Simulation summary

Formula; System; Method; Remark; Barrier height from the separately adsorbed reactants [eV]
Langmuir–Hinshelwood step WF* + H* → W* + HF* on Si-terminated tetragonal WSi2(112); -; optB88-vdW//rev-vdW-DF2; "the same calculation in rev-vdW-DF2 missed its lab check; a much lower path may exist"; 3.24
elementary step Al(C2H5)3Cl* + NiCl* → Al(C2H5)2Cl* + Ni(C2H5)Cl* on Al/Ni-terminated NiAl(110); -; RPBE//rev-vdW-DF2; "only an estimate, as no saddle converged; the top lies below the separated reactants or products"; -0.09
reaction Ru(EtCp)(dmpd)* + O* → Ru(CH3C(CH2)CC(CH2)CH3)(EtCp)* + OH* on Ru(10-11); dmpd: 2,4-dimethylpentadienyl; rev-vdW-DF2; this method missed its lab check; 1.72
H2* + I* → HI* + H* on an Al/Sc-terminated Al3Sc(111) slab; -; r2SCAN+rVV10//rev-vdW-DF2; "the same calculation in rev-vdW-DF2 missed its lab check; a lower path, on which other bonds change too, may exist"; 1.62
surface reaction Ir(C2H5)F5(ads) + H(ads) → IrF5(ads) + C2H6(ads) on Ir(111); -; optB88-vdW//rev-vdW-DF2; "the same calculation in rev-vdW-DF2 missed its lab check; the saddle is only one stage's, and another may be higher; DFT didn't follow the whole path; further bonds break past the saddle"; 1.07
the reaction RhCl2* + H* → RhCl* + HCl* on Rh(111); -; r2SCAN+rVV10//rev-vdW-DF2; "the same calculation in rev-vdW-DF2 missed its lab check; only an estimate, as no saddle converged; the slab's lower magnetic state isn't used"; 2.00
step NH3* + Cl* → NH2* + HCl* on TaSi2(10-12) with Si termination; -; r2SCAN+rVV10//rev-vdW-DF2; the same calculation in rev-vdW-DF2 missed its lab check; 1.41
step H2O* + I* → HI* + OH* on NbSi2(10-12) with Si termination; -; rev-vdW-DF2; this method missed its lab check; 0.72
elementary step IrF* + H* → HF* + Ir* on IrSi(011) with Si termination (axis order b < a < c); -; rev-vdW-DF2; "this method missed its lab check; the saddle is only one stage's, and another may be higher; DFT didn't follow the whole path"; 0.70
step MoCl2* + H* → MoCl* + HCl* on Mo5Si3(110) with Si termination; -; RPBE//rev-vdW-DF2; only an estimate, as no saddle converged; 1.56
surface reaction MoOF4(ads) + Zn(ads) → MoOF3(ads) + ZnF(ads) on Mo(110); -; r2SCAN+rVV10//rev-vdW-DF2; "the same calculation in rev-vdW-DF2 missed its lab check; only an estimate, as no saddle converged; further bonds break past the saddle"; 0.34
elementary step AlH3Cl* + Rh(CO)2* → RhH(CO)2* + AlH2Cl* on Al/Rh-terminated RhAl(110); -; RPBE//rev-vdW-DF2; the saddle has no imaginary mode on a rigid slab; 0.90